Within r²SCAN+D3(BJ), Nb2O2IBr3 (space group P1) (+3% [010] uniaxial strain, lateral dimensions fixed) (remark: without LO-TO splitting) is found to have a maximum zone-center phonon frequency (no LO-TO splitting) of 488 cm-1.

Within PET-MAD-S 1.6 (machine-learned potential), ZnO (space group P63mc) ((11-20) plane strained biaxially by +1%) (remark: without LO-TO splitting) is found to have a maximum zone-center phonon frequency (no LO-TO splitting) of 554 cm-1.

AuMg2As (space group Fm-3m) was studied in optB88-vdW (remark: without LO-TO splitting), where its maximum zone-center phonon frequency (no LO-TO splitting) equals 211 cm-1.

L12 YAl3 (space group Pm-3m) was studied in WC (remark: without LO-TO splitting), where its maximum zone-center phonon frequency (no LO-TO splitting) equals 299 cm-1.

Pt2Ni (space group I4/mmm) was studied in hybrid DFT (HSE06) (remark: without LO-TO splitting), where its maximum zone-center phonon frequency (no LO-TO splitting) equals 243 cm-1.

La2SrO4 (space group Fd-3m) was studied in DFT (PBEsol) (remark: without LO-TO splitting), where its maximum zone-center phonon frequency (no LO-TO splitting) equals 479 cm-1.

NiTiC (space group P-62m) was studied in DFT (PBEsol) (remark: without LO-TO splitting), where its maximum zone-center phonon frequency (no LO-TO splitting) equals 519 cm-1.

Within HSE12, Sc3GeSe2 (space group Immm) (under uniaxial strain of +3% in the [100] direction) (remark: without LO-TO splitting) is found to have a maximum zone-center phonon frequency (no LO-TO splitting) of 266 cm-1.

BaAcGaO4 (space group I4mm) was studied in DFT (r2SCAN) (remark: without LO-TO splitting), where its maximum zone-center phonon frequency (no LO-TO splitting) equals 547 cm-1.

ScCo2Sn (space group Fm-3m) (at 15 GPa) was studied in DFT (PBEsol) (remark: without LO-TO splitting), where its maximum zone-center phonon frequency (no LO-TO splitting) equals 301 cm-1.

TlRb2NO4 (space group Imm2) was studied in DFT (PBEsol) (remark: without LO-TO splitting), where its maximum zone-center phonon frequency (no LO-TO splitting) equals 893 cm-1.

Bi2CsF7 (space group Cmmm) (under uniaxial strain of +1.5% in the [001] direction) was studied in DFT (PBEsol) (remark: without LO-TO splitting), where its maximum zone-center phonon frequency (no LO-TO splitting) equals 447 cm-1.